We ran r2SCAN+rVV10 on the (0001) surface of Bi10Te3 [R-3m] (ending in Te over Bi) and found that its work function is 4.53 eV.
When Hᵢ in Nb₂S₉ [P1̄, no. 2] is calculated with r2SCAN+rVV10 with HSE06 band edges, the zero phonon line (electron capture at charge 0) is 1.34 eV, the relaxation energy (electron capture at charge 0) is 0.19 eV, the mean phonon energy (electron capture at charge 0) is 34 meV, the lower bound on the Huang Rhys factor (electron capture at charge 0) is 5.7, the classical barrier to nonradiative capture (electron capture at charge 0) is 1.70 eV and the emission peak if radiative (electron capture at charge 0) is 1.14 eV.
As measured, Ta (Im-3m) has a mean surface energy of 2.5 J/m² (solid at melting point). We ran DFT-r2SCAN on bcc Ta(110) (Ta-terminated, with Ta beneath) and found that its surface energy is 2.57 J/m2.
We ran DFT-r2SCAN on V_{Al}⁰ in ordered In₀.₂₅Al₀.₇₅P [P4̄3m, no. 215] (Al-rich) and found that its unrelaxed formation energy is 5.52 eV and its change of net moment is 3 μB.
When Hg₃ZrS₂Cl₆(100) [P2₁/c, no. 14] (SCl-terminated, with 3 Hg beneath, from the bulk band edges) is calculated with r2SCAN+rVV10, the electron affinity is 4.17 eV.
We ran r2SCAN+rVV10 on C10H8Br4CdN2 [P21/c] and found that its volume is 13.6 Å³/atom.
When Ti₅Te₄(110) [I4/m, no. 87] (Te-terminated, with Ti beneath) is calculated with DFT-r2SCAN, the moment within spheres of topmost atoms (Ti) is 1.23 μB.
We ran r2SCAN with HSE06 band edges on Li on Zn's site in ZnInPS [R3m] (in the growth that favours it most) and found that its formation energy with Fermi level in mid gap is 0.11 eV.